Cu3Pt9B5 (P-62m)
functional: DFT (r2SCAN)
net magnetization: 0.00 μ_B/atom

ThSi (Pnma)
functional: DFT (r2SCAN)
net magnetization: 0.00 μ_B/atom

CsCl-type ThTe
functional: r²SCAN+rVV10
net magnetization: 0.00 μ_B/atom

IrSr2O5 (Pnma)
functional: r²SCAN+rVV10
net magnetization: 0.00 μ_B/atom

Ba2GeSe (Cmcm)
functional: r²SCAN+rVV10
net magnetization: 0.00 μ_B/atom

ZnMg4O5 (C2/m)
functional: DFT (r2SCAN)
net magnetization: 0.00 μ_B/atom

SrTa2N4 (Cmcm)
functional: DFT (r2SCAN)
net magnetization: 0.00 μ_B/atom

HfGe2O6 (C2/c)
functional: DFT (r2SCAN)
net magnetization: 0.00 μ_B/atom

Ni7GaAs2 (I4/mmm)
functional: DFT (r2SCAN)
net magnetization: 0.00 μ_B/atom

Au3PSe4 (P-3m1)
functional: DFT (r2SCAN)
net magnetization: 0.00 μ_B/atom

Al2Mn3Ge (Cmmm)
functional: DFT (r2SCAN)
net magnetization: 0.00 μ_B/atom

Al2Zn5S8 (I-4m2)
functional: DFT (r2SCAN)
net magnetization: 0.00 μ_B/atom

V3Si2O8 (Cmce)
functional: hybrid DFT (HSE06)
net magnetization: 0.00 μ_B/atom

Fe5B6 (Cmmm)
functional: DFT (r2SCAN)
net magnetization: 0.83 μ_B/atom

Sc4GeS2 (Cmcm)
functional: DFT (r2SCAN)
net magnetization: 0.00 μ_B/atom

Ga2S3 (Imm2)
functional: r²SCAN+rVV10
net magnetization: 0.00 μ_B/atom

Zr2Ge (Pnma)
functional: DFT (r2SCAN)
remark: the magnetic order is undecided
net magnetization: 0.23 μ_B/atom

Co3YB2 (P6/mmm)
functional: DFT (PBEsol)
net magnetization: 0.00 μ_B/atom

ZrTiAs (I4/mmm)
functional: OFR2
net magnetization: 0.00 μ_B/atom

PtCu2Y2Sr2BaO10 (Cm)
functional: r²SCAN+U
net magnetization: 0.00 μ_B/atom

HfTaP (Pnma)
functional: DFT (r2SCAN)
net magnetization: 0.00 μ_B/atom

FeMg2H6 (Fm-3m)
functional: DFT (r2SCAN)
net magnetization: 0.00 μ_B/atom

TaGaAl2 (I4/mmm)
functional: DFT (r2SCAN)
net magnetization: 0.00 μ_B/atom

InCaSb (Cmcm)
functional: vdW-DF-cx
net magnetization: 0.00 μ_B/atom

Al3NaSi3O11 (Cc)
functional: DFT (r2SCAN)
net magnetization: 0.00 μ_B/atom

AlRh3Mn2 (Cmmm)
functional: DFT (r2SCAN)
net magnetization: 0.00 μ_B/atom

Ga2Fe6B (P-62m)
functional: DFT (r2SCAN)
net magnetization: 1.67 μ_B/atom

Au3Sc (Pm-3m)
functional: DFT (r2SCAN)
net magnetization: 0.00 μ_B/atom

InCrO3 (Pnma)
functional: r²SCAN+U
net magnetization: 0.00 μ_B/atom

Co2PuB2 (I4/mmm)
functional: DFT (r2SCAN)
net magnetization: 1.02 μ_B/atom

FeScGe (P-62m)
functional: DFT (r2SCAN)
net magnetization: 0.00 μ_B/atom

LaI4 (P-1)
functional: rev-vdW-DF2
net magnetization: 0.00 μ_B/atom